| crystal | symmetry | case | theory | remark | result |
|---|---|---|---|---|---|
| tetragonal chromium monoboride | - | spin-orbit: if heavy | phonons alone in r²SCAN, at 300 K | - | ρ_ph(300 K) from r2SCAN with any SOC correction 14.16 μΩ-cm; r2SCAN electron mean free path at 300 K, including any spin-orbit correction 7.1 nm |
| ZrNb13N | P4/mmm, no. 123 | (001)-oriented surface | DFT-r2SCAN | - | surface energy σ 1.65 J m-2 |
| Zn2SiSe4 | I-42m, no. 121 | - | Meep, on r²SCAN+rVV10 with the gap of HSE06 | - | flat-lens zone efficiency η under 532 nm illumination 69 % |
| Sr2BiI | Fd-3m, no. 227 | temperature: 900, bands: hse06, carriers: electrons, doping: 19 | strained cells' levels (r²SCAN, without spin-orbit coupling) | - | conduction-band deformation potential 2.8 eV |
| MgV2F6 | C2/m, no. 12 | - | DFT-r2SCAN | - | ΔE_f -3.27 eV per atom |
| CuIrTe2 | P-3m1, no. 164 | - | DFT-PBEsol | - | ΔE_f -0.09 eV per atom |
| Te8S | C2, no. 5 | temperature: 600, phases: crystal | DFT-r2SCAN | - | crystal volume V at T = 600 K from ab initio MD 38.09 Å³ per atom |
| ErScZr2Ru4 | P4/mmm | double counting: fixed, kelvin: 600 | r²SCAN+DMFT at 600 K with a fixed double counting, paramagnetic | 4f levels left out; 4f moments left out | DMFT-calculated electronic gap of the paramagnet 0.0 eV; DFT+DMFT mass enhancement factor 1.05; maximum persistent local magnetic moment along one axis in the paramagnetic state (DMFT) 0.00 Bohr magnetons |
| CuBe4CoO6 | R3m, no. 160 | - | r²SCAN+U | - | shear modulus of elasticity 115 GPa; elastic modulus (E) 294 GPa |
| CdAlGe3Si3AsS | Cm, no. 8 | - | DFT-r2SCAN | - | atomic volume 22.3 Å³ per atom |
| W3B5 | P-62m, no. 189 | - | DFT-r2SCAN | - | atomic volume 9.3 Å³ per atom |
| Ca3N | P-3m1 | - | DFT-PBEsol | - | shear modulus of elasticity 17 GPa; elastic modulus (E) 44 GPa |
| NbGaAl4 | P6_322, no. 182 | - | DFT-r2SCAN | - | shear modulus of elasticity 29 GPa; elastic modulus (E) 81 GPa |
| NiZr(BO3)2 | R-3, no. 148 | - | r²SCAN+U | - | shear modulus of elasticity 83 GPa; elastic modulus (E) 214 GPa |
| Co5Pt4 | Fm-3m, no. 225 | - | DFT-r2SCAN | - | ΔE_f -0.04 eV per atom |
| Bi2GeTe4 | R-3m, no. 166 | temperature: 600, bands: hse06, carriers: holes, doping: 19 | perturbation theory (r²SCAN) | - | ε_inf specified in the AMSET settings 29.4 |